First-principles data

Sb4SSe2Te3, atomically thin sheet / DFT (LDA) (remark: doubtful) / electron affinity χ 4.8 eV